Ag_Ru in RuAl(100) (Al-terminated, site depth 4.3 Å) by r2SCAN+rVV10 on rescaled rev-vdW-DF2 geometries (remark: the same calculation in rev-vdW-DF2 missed its lab check on pure metals) → Ag_Ru defect formation energy with chemical potentials from solid Ag and solid Ru 0.53 eV
Si2H6 adsorbed on Mo(110) precovered with 5.3 Br per nm², 1.12 nm² cell by rev-vdW-DF2 (remark: this method missed its lab check on clean surfaces; an adsorbed state may be short-lived; only a state on top of the layer, and a chemisorbed one may have been missed; it may split as it lands) → ΔE_ads (negative for stable adsorption) -0.31 eV
H-terminated Si(100)-(2×1) (one H per dimer atom) after addition of 1.7 HCl per nm², recoil ejection of SiH2 from the surface, SiH2 group with 2 Si–Si bonds to the solid and its Si at 1.82 Å below the outermost atom, launched as a whole along the outward normal, 1.18 nm² surface cell, T = 0 K by PBEsol on r2SCAN geometries (remark: the same calculation in r2SCAN missed its lab check on differences between elements' cohesive energies) → neutral SiH2 removal energy at frozen geometry 5.08 eV
a-In–Ga–Zn–O with cation ratio In:Ga:Zn = 1:3:6, O atom (bonded to 2 In, 1 Ga and 1 Zn at 1.87 to 2.50 Å), defect-free quenched configuration #4 by r2SCAN (remark: such values missed their lab check; a learned potential made the glass) → ¹⁷O quadrupole coupling C_Q (eQV_zz/h) -3.53 MHz, electric field gradient asymmetry parameter 0.45